Task: estimate the PET-MAD-S 1.6 (machine-learned potential) result for the neutral V$_{Al}$ defect (site 1 of 3) in SiAl$_{7}$ in #123 (in the silicon-rich limit, using a cell of 32 atoms).
Answer: defect formation energy 0.74 eV

Task: estimate the MACE-MPA-0+D3(BJ) (machine-learned potential) result for the neutral Al$_{i}$ defect in ordered AlSe$_{0.75}$S$_{0.25}$ in #156 (32-atom simulation cell, with respect to the elemental phases).
Answer: defect formation energy 1.52 eV

Task: estimate the SevenNet-l3i5 (machine-learned potential) result for the neutral V$_{Ce}$ defect in CeNi$_{2}$GaAs in #107 (25-atom simulation cell, with respect to the elemental phases).
Answer: defect formation energy 3.20 eV

Task: estimate the r²SCAN result for the neutral H$_{i}$ defect in YScInN$_{3}$ in #44 (30-atom simulation cell, with respect to the elemental phases).
Answer: defect formation energy 1.64 eV

Q: What does GGA-PBE give for the neutral Ti$_{Nb}$ defect in NbTi$_{3}$Si$_{4}$ in #47 (+1% biaxial strain in the (001) plane of the ordered structure, 32-atom supercell, referenced to the pure elements) (remark: doubtful: it includes the strain energy of another functional's geometry)?
A: The defect formation energy is -0.39 eV.

Q: What does GGA-PBE give for the neutral V$_{O}$ defect (site 4 of 4) in ordered Ge$_{0.25}$Si$_{0.75}$O$_{2}$ in #47 (36-atom simulation cell, with respect to the elemental phases)?
A: The defect formation energy is 6.32 eV.

Q: What does GGA-PBE give for a neutral Mg vacancy in orthorhombic MgSiN2 in Pna21 (32-atom cell, from the pure elements)?
A: The defect formation energy is 5.99 eV.

Task: estimate the PET-OMAD-S (machine-learned potential) result for the neutral V$_{Ge}$ defect (site 2 of 6) in Ge$_{3}$C in #156 (in the germanium-rich limit, using a cell of 32 atoms).
Answer: defect formation energy -0.43 eV

Task: estimate the GGA-PBEsol result for the neutral Ta$_{Mn}$ defect in TaMnB$_{4}$ in #160 (+1% biaxial (0001) strain, 24-atom supercell, elemental reference states).
Answer: defect formation energy -0.09 eV

Q: What does GGA-PBE give for the neutral V$_{Cl}$ defect in rock salt CsCl (in the cesium-rich limit, using a cell of 32 atoms) (remark: doubtful: it includes the strain energy of another functional's geometry)?
A: The defect formation energy is 0.42 eV.

Task: estimate the PET-OMat-S (machine-learned potential) result for the neutral V$_{W}$ defect in WPt$_{2}$ in #71 (in the platinum-rich limit, using a cell of 27 atoms).
Answer: defect formation energy 1.21 eV

Task: estimate the GGA-PBEsol result for the neutral V$_{C}$ defect (site 3 of 3) in Ti$_{2}$Ta$_{2}$C$_{3}$ in #160 (28-atom simulation cell, with respect to the elemental phases).
Answer: defect formation energy 0.73 eV